Relaxed structures from a DFT study of N on O's site next to Zn on Al's site in Al2O3 (R-3c)

They can include metastable forms, forms that only their symmetry keeps from distorting, and reference structures, such as a clean host or a free molecule. Many lattices were held, and may come from another functional. Learned potentials proposed many of the starting structures, and made any amorphous part.

A supercell with the defect (75 Al, 1 N, 113 O and 1 Zn atoms, charge +1, net moment 1 μB), relaxed in HSE06:
190
Lattice="4.7596 10.9917 -4.3321 7.1393 -9.6178 -4.3321 -11.8989 -1.374 -4.3321" pbc="T T T"
Al 0.015 0.006 -11.096
Al 0.023 -2.757 -10.615
Al -2.367 1.385 -10.603
Al 2.388 1.378 -10.588
O -0.924 -4.115 -9.768
O 1.662 -2.867 -9.754
O -0.666 -1.254 -9.8
O -0.706 1.277 -9.783
O -3.105 2.87 -9.769
O -0.926 4.115 -9.751
O -3.114 -5.353 -9.736
O -3.123 -2.791 -9.687
O 4.035 -1.267 -9.734
O -3.3 0 -9.746
O 1.479 0.007 -9.75
O 6.223 -0.008 -9.748
O 4.037 1.259 -9.744
O 1.656 2.851 -9.743
O -3.123 5.375 -9.748
Al -2.241 -1.331 -8.959
Al -4.765 -5.48 -8.892
Al -0.002 -5.484 -8.913
Al 2.389 -1.38 -8.903
Al 7.137 -1.379 -8.891
Al 4.766 2.748 -8.917
Al -4.758 2.803 -8.928
Al 0.004 2.752 -8.919
Al -2.418 6.854 -8.887
Al -4.816 0.13 -8.508
Al -4.758 -8.229 -8.416
Al -2.39 -4.11 -8.418
Al 2.39 -4.126 -8.43
Al 0.044 0.016 -8.446
Al 4.76 0 -8.415
Al 9.52 0.002 -8.432
Al -2.379 4.131 -8.434
Al 2.376 4.1 -8.418
Al -4.763 8.245 -8.423
O -1.617 -2.637 -7.661
O -1.634 -0.071 -7.707
O -4.042 1.576 -7.657
O -3.834 -9.61 -7.593
O -6.411 -8.351 -7.598
O -1.659 -8.35 -7.576
O 0.731 -6.761 -7.591
O -4.028 -6.744 -7.577
O -6.216 -5.492 -7.581
O -1.458 -5.49 -7.583
O 3.316 -5.518 -7.605
O -4.041 -4.198 -7.556
O 0.741 -4.242 -7.593
O 5.491 -4.23 -7.576
O -6.406 -2.626 -7.559
O 3.125 -2.642 -7.586
O 7.877 -2.622 -7.559
O 0.944 -1.374 -7.597
O 5.692 -1.36 -7.565
O 10.437 -1.367 -7.586
O -6.437 -0.084 -7.589
O 3.117 -0.113 -7.572
O 7.873 -0.105 -7.582
O 0.728 1.482 -7.568
O 5.496 1.486 -7.587
O 10.25 1.488 -7.594
O 3.304 2.739 -7.579
O -6.232 2.758 -7.586
O -1.453 2.752 -7.598
O 8.069 2.751 -7.6
O -4.029 4.028 -7.584
O 0.725 3.993 -7.575
O 5.487 4.01 -7.599
O -6.413 5.609 -7.59
O -1.661 5.591 -7.561
O 3.104 5.592 -7.577
O -3.846 6.868 -7.577
O -6.407 8.133 -7.602
O -4.031 9.73 -7.577
O 0.911 6.829 -7.518
O -1.667 8.105 -7.536
N -4.064 -1.004 -7.129
Al -2.38 1.364 -6.875
Al 2.381 -6.88 -6.761
Al 0.048 -2.755 -6.756
Al 7.15 1.382 -6.774
Al -7.142 -6.867 -6.748
Al -2.378 -6.863 -6.732
Al 4.771 -2.741 -6.734
Al 9.531 -2.741 -6.739
Al -7.162 1.388 -6.739
Al 2.386 1.367 -6.731
Al -4.762 5.494 -6.744
Al -0.012 5.461 -6.714
Al 4.757 5.493 -6.744
Al -2.395 9.606 -6.722
Al -4.828 -2.808 -6.598
Al 2.381 -9.636 -6.253
Al 0.001 -5.496 -6.261
Al 2.397 -1.379 -6.252
Al -4.773 2.741 -6.274
Al -0.014 2.722 -6.268
Al -9.526 2.769 -6.251
Al 4.749 2.755 -6.273
Al 7.136 6.875 -6.269
Al -4.763 -5.513 -6.244
Al 4.772 -5.48 -6.25
Al -7.19 -1.378 -6.247
Al 7.147 -1.354 -6.237
Al -2.378 6.861 -6.241
Al 2.364 6.854 -6.238
Zn -2.225 -1.611 -6.043
O -3.609 -0.211 -6.043
O 3.845 -6.883 -5.451
O 6.408 2.676 -5.453
O 4.032 -9.729 -5.436
O 1.666 -8.139 -5.441
O 6.409 -8.136 -5.436
O -0.917 -6.873 -5.419
O -3.113 -5.638 -5.402
O 1.661 -5.617 -5.43
O 6.418 -5.601 -5.405
O -5.547 -4.071 -5.382
O -0.737 -4.006 -5.427
O 4.048 -4.01 -5.416
O -8.09 -2.761 -5.407
O 1.513 -2.784 -5.429
O 6.224 -2.733 -5.405
O -10.248 -1.477 -5.41
O -0.517 -1.509 -5.375
O 4.045 -1.479 -5.405
O -7.888 0.122 -5.411
O 1.672 0.116 -5.407
O 6.431 0.135 -5.377
O -1.022 1.284 -5.436
O -10.442 1.384 -5.411
O -5.707 1.363 -5.423
O 3.844 1.382 -5.412
O -3.113 2.528 -5.423
O -7.88 2.647 -5.414
O 1.629 2.623 -5.407
O -5.485 4.225 -5.422
O -0.74 4.197 -5.411
O 4.023 4.233 -5.419
O -3.301 5.479 -5.416
O 1.448 5.479 -5.39
O 6.206 5.509 -5.428
O -0.734 6.739 -5.384
O 4.02 6.758 -5.418
O 1.643 8.357 -5.418
O 6.402 8.35 -5.421
O 3.829 9.621 -5.431
O -3.423 -2.905 -5.323
O -5.626 -1.56 -5.312
Al 4.764 -8.244 -4.583
Al 2.402 -4.136 -4.582
Al -4.91 -0.061 -4.551
Al -9.528 0.003 -4.566
Al 0.032 -0.003 -4.562
Al 4.762 0.008 -4.56
Al -2.382 4.128 -4.582
Al 2.373 4.112 -4.567
Al 4.757 8.244 -4.588
Al -2.382 -4.175 -4.539
Al 2.381 -6.869 -4.109
Al 0.033 -2.759 -4.085
Al 4.764 -2.738 -4.084
Al -7.17 1.393 -4.091
Al 2.383 1.374 -4.091
Al 0.005 5.502 -4.069
Al 4.745 5.499 -4.094
Al -4.783 -2.815 -4.017
Al -2.318 1.474 -4.005
O 3.112 -5.389 -3.266
O 0.927 -4.132 -3.256
O -1.653 -2.867 -3.263
O -4.039 -1.266 -3.284
O -1.507 -0.015 -3.315
O -4.009 1.216 -3.336
O 0.709 1.263 -3.26
O 3.113 -2.863 -3.246
O 0.734 -1.257 -3.217
O -6.241 0.009 -3.231
O 3.296 -0.001 -3.24
O -1.616 2.899 -3.236
O 3.093 2.863 -3.248
O 0.922 4.129 -3.232
O 3.102 5.386 -3.246
Al -2.385 -1.389 -2.417
Al 2.377 -1.385 -2.397
Al 0.027 2.759 -2.381
Al 0.014 -0.007 -1.915
